Computed values

PBEsol run on monoclinic ordered ScAl0.5Ga0.5O3 in Cm, at 4 GPa finished: longest distance from Sc to its first shell of neighbours = 2.213 Å, change in volume = -2.420 %
r2SCAN run on orthorhombic KScHf2O6 in Amm2, at 2.5 GPa finished: longest distance from Sc to its first shell of neighbours = 1.972 Å, change in volume = -1.568 %
PBEsol run on monoclinic Y3Sc2InN6 in P2/m, -1.5% uniaxial strain along [100] finished: longest distance from Sc to its first shell of neighbours = 2.347 Å, mean transverse strain = 0.341 %
PBE run on orthorhombic ordered Ga0.25Sc0.75N in Pmm2 finished: longest distance from Sc to its first shell of neighbours = 2.260 Å
PBEsol run on orthorhombic Mg2ScTa in Pmm2, +0.8% biaxial strain in the (001) plane finished: longest distance from Sc to its first shell of neighbours = 3.186 Å, strain normal to the (001) plane = -0.848 %
PBEsol run on monoclinic Sc2AlGaSiO8 in Cm, -1% biaxial strain in the (010) plane finished: longest distance from Sc to its first shell of neighbours = 2.065 Å, strain normal to the (010) plane = 0.566 %
r2SCAN run on monoclinic YScGa4N6 in Cm, +1.6% biaxial strain in the (100) plane finished: longest distance from Sc to its first shell of neighbours = 2.135 Å, strain normal to the (100) plane = -1.606 %
PBE run on monoclinic ordered Sc0.875In0.125N in C2/m, +1.5% uniaxial strain along [010] finished: longest distance from Sc to its first shell of neighbours = 2.305 Å, mean transverse strain = -0.346 %
r2SCAN run on Sc3GaAl2N6 in Amm2, -2.4% biaxial strain in the (100) plane finished: longest distance from Sc to its first shell of neighbours = 2.260 Å, strain normal to the (100) plane = 1.909 %
PBE run on GdScO3 in Pnma, -3% uniaxial strain along [100] finished: longest distance from Sc to its first shell of neighbours = 2.159 Å, mean transverse strain = 1.017 %
PBE run on monoclinic Sc8P3I3 in C2/m, -0.5% uniaxial strain along [001] finished: longest distance from Sc to its first shell of neighbours = 3.309 Å, mean transverse strain = 0.142 %
PBE run on monoclinic InGaScAlO6 in Cm, -0.75% biaxial strain in the (001) plane finished: longest distance from Sc to its first shell of neighbours = 2.245 Å, strain normal to the (001) plane = 0.473 %
PBEsol run on orthorhombic ordered Sc0.75Al0.25N in Cmmm finished: longest distance from Sc to its first shell of neighbours = 2.246 Å
PBEsol run on orthorhombic ScNbSn4 in F222, +3% biaxial strain in the (010) plane finished: longest distance from Sc to its first shell of neighbours = 3.256 Å, strain normal to the (010) plane = -0.994 %
PBEsol run on monoclinic Sc2GaAl3N6 in Cm, -1% uniaxial strain along [100] finished: longest distance from Sc to its first shell of neighbours = 2.218 Å, mean transverse strain = 0.263 %
PBEsol run on monoclinic ScInSi2O7 in C2, at 12 GPa finished: longest distance from Sc to its first shell of neighbours = 2.103 Å, change in volume = -6.600 %